Computed values

At the rev-vdW-DF2 level, CCCCC adspecies on the Si termination of CoSi<sub>2</sub>(111) (remark: the surface itself rearranges) shows a nearest-neighbour C_ads–Si_surf distance of 1.81 Å, a nearest-neighbour C_ads–Co_surf distance of 1.92 Å and a longest C-C bond length in the adsorbate of 1.49 Å.